- Ti$_{8}$Sn$_{2}$Te (C2/m, #12): r2SCAN mean Bader charge (Ti) 0.54 e, mean Bader charge (Sn) -1.48 e, mean Bader charge (Te) -1.39 e
- CsRb$_{3}$Hg$_{2}$Sn$_{2}$ (Pm, #6): r2SCAN mean Bader charge (Cs) 0.67 e, mean Bader charge (Rb) 0.72 e, mean Bader charge (Hg) -0.60 e, mean Bader charge (Sn) -0.81 e